Calculated properties

According to PET-MAD-S 1.6 (machine-learned potential), ordered AlAs0.5Sb0.5 (P3m1, no. 156) has an elastic tensor component C44 of 27.25 GPa, a Poisson's ratio (Voigt–Reuss–Hill average) of 0.267, an empirically estimated Vickers hardness of 4.884 GPa, a vL (polycrystal) of 5.060 km s⁻¹, a speed of sound (shear waves, polycrystal) of 2.853 km s⁻¹ and a θD from elastic constants of 318.2 K.
At the PET-MAD-S 1.6 (machine-learned potential) level, LaY2In (P4/mmm) shows an elastic tensor component C44 of 33.83 GPa, a Poisson's ratio (Voigt–Reuss–Hill average) of 0.312, a vL (polycrystal) of 3.358 km s⁻¹, a speed of sound (shear waves, polycrystal) of 1.755 km s⁻¹ and a θD from elastic constants of 185.5 K.
According to Stillinger-Weber (force field), Cd2Zn3Se3Te2 (R3m) has an elastic tensor component C44 of 23.25 GPa, a Poisson's ratio (Voigt–Reuss–Hill average) of 0.307, a vL (polycrystal) of 4.100 km s⁻¹, a speed of sound (shear waves, polycrystal) of 2.162 km s⁻¹ and a θD from elastic constants of 240.4 K.
At the DFT (PBEsol) level, Ga4PAsSb2 (P-4m2) shows an elastic tensor component C44 of 43.73 GPa, a Poisson's ratio (Voigt–Reuss–Hill average) of 0.256, an empirically estimated Vickers hardness of 5.299 GPa, a vL (polycrystal) of 4.515 km s⁻¹, a speed of sound (shear waves, polycrystal) of 2.585 km s⁻¹ and a θD from elastic constants of 293.1 K.
According to MACE-MPA-0 (machine-learned potential), Na3CdH5 (I4/mcm, no. 140) has an elastic tensor component C44 of 10.00 GPa, a Poisson's ratio (Voigt–Reuss–Hill average) of 0.302, a vL (polycrystal) of 3.794 km s⁻¹, a speed of sound (shear waves, polycrystal) of 2.021 km s⁻¹ and a θD from elastic constants of 276.4 K.
According to PET-OMAD-S (machine-learned potential), Sn2GeSi (P3m1) has an elastic tensor component C44 of 17.61 GPa, a Poisson's ratio (Voigt–Reuss–Hill average) of 0.327, an empirically estimated Vickers hardness of 3.025 GPa, a vL (polycrystal) of 3.907 km s⁻¹, a speed of sound (shear waves, polycrystal) of 1.983 km s⁻¹ and a θD from elastic constants of 219.1 K.
According to SevenNet-l3i5 (machine-learned potential), V2Pd5Pt (I4/mmm, no. 139) (remark: not the ground state) has an elastic tensor component C44 of 95.35 GPa, a Poisson's ratio (Voigt–Reuss–Hill average) of 0.333, a vL (polycrystal) of 4.961 km s⁻¹, a speed of sound (shear waves, polycrystal) of 2.484 km s⁻¹ and a θD from elastic constants of 336.8 K.
According to SevenNet-l3i5 (machine-learned potential), LiRuBi2O6 (R3, no. 146) (remark: not the ground state) has an elastic tensor component C44 of 28.83 GPa, a Poisson's ratio (Voigt–Reuss–Hill average) of 0.244, a vL (polycrystal) of 3.380 km s⁻¹, a speed of sound (shear waves, polycrystal) of 1.968 km s⁻¹ and a θD from elastic constants of 275.3 K.
At the DFT (PBEsol) level, Sr6SnO8 (Fm-3m, no. 225) shows an elastic tensor component C44 of 50.02 GPa, a Poisson's ratio (Voigt–Reuss–Hill average) of 0.251, a vL (polycrystal) of 5.738 km s⁻¹, a speed of sound (shear waves, polycrystal) of 3.307 km s⁻¹ and a θD from elastic constants of 423.8 K.
According to DFT (PBEsol), MgHfAg2 (Fm-3m) has an elastic tensor component C44 of 65.82 GPa, a Poisson's ratio (Voigt–Reuss–Hill average) of 0.340, a vL (polycrystal) of 4.105 km s⁻¹, a speed of sound (shear waves, polycrystal) of 2.023 km s⁻¹ and a θD from elastic constants of 257.5 K.
At the SevenNet-0 (machine-learned potential) level, Zr4InB2Se (P-6m2) shows an elastic tensor component C44 of 47.47 GPa, a Poisson's ratio (Voigt–Reuss–Hill average) of 0.323, a vL (polycrystal) of 5.147 km s⁻¹, a speed of sound (shear waves, polycrystal) of 2.631 km s⁻¹ and a θD from elastic constants of 332.4 K.
At the PET-MAD-S 1.6 (machine-learned potential) level, CdInAlTe4 (I-4, no. 82) shows an elastic tensor component C44 of 23.34 GPa, a Poisson's ratio (Voigt–Reuss–Hill average) of 0.263, a vL (polycrystal) of 2.980 km s⁻¹, a speed of sound (shear waves, polycrystal) of 1.690 km s⁻¹ and a θD from elastic constants of 171.2 K.
At the PET-OMAD-S (machine-learned potential) level, NbSiC2 (R3m, no. 160) shows an elastic tensor component C44 of 47.69 GPa, a Poisson's ratio (Voigt–Reuss–Hill average) of 0.326, a vL (polycrystal) of 7.782 km s⁻¹, a speed of sound (shear waves, polycrystal) of 3.958 km s⁻¹ and a θD from elastic constants of 574.1 K.
At the PET-OMAD-S (machine-learned potential) level, PbGe8C (R3m, no. 160) shows an elastic tensor component C44 of 16.54 GPa, a Poisson's ratio (Voigt–Reuss–Hill average) of 0.374, a vL (polycrystal) of 3.770 km s⁻¹, a speed of sound (shear waves, polycrystal) of 1.689 km s⁻¹ and a θD from elastic constants of 202.5 K.
According to PET-OMat-S (machine-learned potential), FeIrCu2 (P4mm, no. 99) (remark: not the ground state) has an elastic tensor component C44 of 124.6 GPa, a Poisson's ratio (Voigt–Reuss–Hill average) of 0.175, a vL (polycrystal) of 4.300 km s⁻¹, a speed of sound (shear waves, polycrystal) of 2.698 km s⁻¹ and a θD from elastic constants of 383.3 K.
At the PET-OMat-S (machine-learned potential) level, K2CaMgAs2 (P-4m2, no. 115) shows an elastic tensor component C44 of 10.33 GPa, a Poisson's ratio (Voigt–Reuss–Hill average) of 0.249, a vL (polycrystal) of 4.048 km s⁻¹, a speed of sound (shear waves, polycrystal) of 2.341 km s⁻¹ and a θD from elastic constants of 247.6 K.
At the DFT (PBEsol) level, ZrNbMoRu (F-43m, no. 216) shows an elastic tensor component C44 of 67.91 GPa, an isotropically averaged Drude plasma energy of 5.665 eV, an orientationally averaged ρλ figure of merit of 8.195 10⁻¹⁶ Ω m², a Poisson's ratio (Voigt–Reuss–Hill average) of 0.318, a vL (polycrystal) of 5.865 km s⁻¹ and a speed of sound (shear waves, polycrystal) of 3.030 km s⁻¹.
According to PET-OMat-S (machine-learned potential), Zr3MoPt2 (P4/mmm, no. 123) has an elastic tensor component C44 of 37.30 GPa, a Poisson's ratio (Voigt–Reuss–Hill average) of 0.371, a vL (polycrystal) of 4.345 km s⁻¹, a speed of sound (shear waves, polycrystal) of 1.970 km s⁻¹ and a θD from elastic constants of 249.1 K.
At the PET-OMat-S (machine-learned potential) level, SrCo2In2 (I4/mmm, no. 139) shows an elastic tensor component C44 of 34.41 GPa, a Poisson's ratio (Voigt–Reuss–Hill average) of 0.285, a vL (polycrystal) of 3.814 km s⁻¹, a speed of sound (shear waves, polycrystal) of 2.091 km s⁻¹ and a θD from elastic constants of 251.7 K.
According to MACE-MPA-0 (machine-learned potential), Sr4BaO5 (I4/mmm) has an elastic tensor component C44 of 47.45 GPa, a Poisson's ratio (Voigt–Reuss–Hill average) of 0.241, a vL (polycrystal) of 5.342 km s⁻¹, a speed of sound (shear waves, polycrystal) of 3.121 km s⁻¹ and a θD from elastic constants of 389.7 K.
According to PET-OMAD-S (machine-learned potential), ordered MgGa1.5Al0.5O4 (R3m, no. 160) has an elastic tensor component C44 of 67.75 GPa, a Poisson's ratio (Voigt–Reuss–Hill average) of 0.307, a vL (polycrystal) of 7.583 km s⁻¹, a speed of sound (shear waves, polycrystal) of 4.005 km s⁻¹ and a θD from elastic constants of 615.7 K.
At the PET-MAD-S 1.6 (machine-learned potential) level, BaSrAg2Te2F2 (P4mm) shows an elastic tensor component C44 of 25.44 GPa, a Poisson's ratio (Voigt–Reuss–Hill average) of 0.301, a vL (polycrystal) of 3.509 km s⁻¹, a speed of sound (shear waves, polycrystal) of 1.873 km s⁻¹ and a θD from elastic constants of 216.1 K.
According to PET-OMat-S (machine-learned potential), MgBeZn4Se6 (P3m1, no. 156) has an elastic tensor component C44 of 22.53 GPa, a Poisson's ratio (Voigt–Reuss–Hill average) of 0.295, a vL (polycrystal) of 4.419 km s⁻¹, a speed of sound (shear waves, polycrystal) of 2.383 km s⁻¹ and a θD from elastic constants of 278.0 K.
At the PET-OMat-S (machine-learned potential) level, BaEu4Sc (P4/mmm, no. 123) shows an elastic tensor component C44 of 13.12 GPa, a Poisson's ratio (Voigt–Reuss–Hill average) of 0.228, a vL (polycrystal) of 2.221 km s⁻¹, a speed of sound (shear waves, polycrystal) of 1.319 km s⁻¹ and a θD from elastic constants of 124.9 K.
At the SevenNet-0 (machine-learned potential) level, YHfZn2 (P4/mmm, no. 123) shows an elastic tensor component C44 of 26.04 GPa, a Poisson's ratio (Voigt–Reuss–Hill average) of 0.399, a vL (polycrystal) of 3.670 km s⁻¹, a speed of sound (shear waves, polycrystal) of 1.502 km s⁻¹ and a θD from elastic constants of 185.7 K.
According to MACE-MPA-0 (machine-learned potential), In3PTe2 (I4/mmm, no. 139) (remark: doubtful: it relaxed to a cell whose proportions differ from the given one's by over 8%) has an elastic tensor component C44 of 15.47 GPa, a Poisson's ratio (Voigt–Reuss–Hill average) of 0.286, a vL (polycrystal) of 3.142 km s⁻¹, a speed of sound (shear waves, polycrystal) of 1.721 km s⁻¹ and a θD from elastic constants of 187.8 K.
At the PET-OMAD-S (machine-learned potential) level, BaBi (P-6m2, no. 187) shows an elastic tensor component C44 of 17.01 GPa, a Poisson's ratio (Voigt–Reuss–Hill average) of 0.272, a vL (polycrystal) of 2.604 km s⁻¹, a speed of sound (shear waves, polycrystal) of 1.458 km s⁻¹ and a θD from elastic constants of 137.0 K.
At the BEEF-vdW level, MgTiIrRh (F-43m, no. 216) shows an elastic tensor component C44 of 92.22 GPa, an isotropically averaged Drude plasma energy of 1.899 eV, an orientationally averaged ρλ figure of merit of 63.17 10⁻¹⁶ Ω m², a Poisson's ratio (Voigt–Reuss–Hill average) of 0.279, a vL (polycrystal) of 5.346 km s⁻¹ and a speed of sound (shear waves, polycrystal) of 2.960 km s⁻¹.
According to PET-OMat-S (machine-learned potential), V4GaSnC2 (P-6m2) has an elastic tensor component C44 of 108.7 GPa, a Poisson's ratio (Voigt–Reuss–Hill average) of 0.229, a vL (polycrystal) of 6.523 km s⁻¹, a speed of sound (shear waves, polycrystal) of 3.868 km s⁻¹ and a θD from elastic constants of 545.3 K.
At the DFT (r2SCAN) level, CaCN2 (calcium carbodiimide) (R-3m, no. 166) shows an elastic tensor component C44 of 5.47 GPa, a max. Γ phonon freq. (computed cell) of 2104 cm-1 and a Poisson's ratio (Voigt–Reuss–Hill average) of 0.386.
At the PET-MAD-S 1.6 (machine-learned potential) level, SrAgZn (P4/nmm, no. 129) shows an elastic tensor component C44 of 21.96 GPa, a Poisson's ratio (Voigt–Reuss–Hill average) of 0.308, a vL (polycrystal) of 3.176 km s⁻¹, a speed of sound (shear waves, polycrystal) of 1.673 km s⁻¹ and a θD from elastic constants of 188.1 K.
At the PET-MAD-S 1.6 (machine-learned potential) level, Ge5S3Se2 (R-3m) shows an elastic tensor component C44 of 54.95 GPa, a Poisson's ratio (Voigt–Reuss–Hill average) of 0.241, a vL (polycrystal) of 4.617 km s⁻¹, a speed of sound (shear waves, polycrystal) of 2.697 km s⁻¹ and a θD from elastic constants of 323.4 K.